AlSCl7 (Pc) | hybrid DFT (HSE06) | computed minimum direct band gap 4.06 eV
orthorhombic CdSrK2Sb2 (#26) | hybrid DFT (HSE06) | computed minimum direct band gap 0.90 eV
CaCoH3 (Pm-3m) | DFT (r2SCAN) | computed minimum direct band gap 2.01 eV
BaSi(PO4)2 (C2/m) | hybrid DFT (HSE06) | computed minimum direct band gap 7.55 eV
orthorhombic MoZn2O5 (#58) | DFT (r2SCAN) | computed minimum direct band gap 2.43 eV
monoclinic PbBa4C3 (#12) | hybrid DFT (HSE06) | computed minimum direct band gap 0.53 eV
triclinic GaInNi2O5 (#2) | r2SCAN+U | computed minimum direct band gap 1.95 eV
cubic PtLaSb (#216) | hybrid DFT (HSE06) | computed minimum direct band gap 0.78 eV